First-principles data

Cu2MoWO7 (P-1) by HSE06 hybrid DFT (remark: doubtful: it includes the strain energy of another functional's geometry) -> Cu2Mo2O7–Cu2W2O7 mixing energy (P-1 endmembers as reference) 1.016 meV atom⁻¹